HSE06 hybrid DFT gives HfNbPt2Ge2 (Pmn21, No. 31) (remark: doubtful: it includes the strain energy of another functional's geometry) a HfPtGe–NbPtGe mixing energy (Pnma endmembers as reference) of 4.986 meV/atom.